First-principles data

Experiment gives TeO3 (R-3c) a formation enthalpy of -348 kJ/mol (298 K).
Task: estimate the DFT (r2SCAN) result for TeO3 (space group R-3m).
Answer: formation enthalpy -0.93 eV per atom

Task: estimate the DFT (r2SCAN) result for intermetallic NiZn2 (space group P-62m).
Answer: formation enthalpy -0.15 eV per atom

Task: estimate the hybrid DFT (HSE06) result for BaHfP2 (barium hafnium phosphide) (space group R-3m).
Answer: formation enthalpy -1.27 eV per atom

Task: estimate the r2SCAN+rVV10 result for Sr3BaTe2Se2 (space group P4/nmm).
Answer: formation enthalpy -2.20 eV per atom

Task: estimate the DFT (r2SCAN) result for Lu3Au3Sb4 (lutetium gold antimonide) (space group I-43d).
Answer: formation enthalpy -0.79 eV per atom

Task: estimate the DFT (r2SCAN) result for Ti47NiBeGe47 (titanium nickel beryllium germanide) (space group Pm).
Answer: formation enthalpy -0.60 eV per atom

Task: estimate the DFT (r2SCAN) result for Sc2Ti5MoN8 (scandium titanium molybdenum nitride) (space group C2/m).
Answer: formation enthalpy -1.80 eV per atom

Task: estimate the DFT-PBEsol result for intermetallic HfPd2Ag2 (space group Cmcm).
Answer: formation enthalpy -0.47 eV per atom

Task: estimate the DFT (r2SCAN) result for LaPaB4C2 (space group R-3m).
Answer: formation enthalpy -0.58 eV per atom

Task: estimate the DFT (r2SCAN) result for Na3Sr2Th3F18 (space group I-43m).
Answer: formation enthalpy -4.04 eV per atom

In the lab, LaB6 (Pm-3m) shows a formation enthalpy of -400.4 kJ/mol (298 K, solution calorimetry in Pt).
Q: What does DFT (r2SCAN) give for LaB6 (lanthanum hexaboride) (space group Pm-3m)?
A: The formation enthalpy is -0.63 eV per atom.

Q: What does DFT (r2SCAN) give for CuThPO (space group P4/nmm)?
A: The formation enthalpy is -2.18 eV per atom.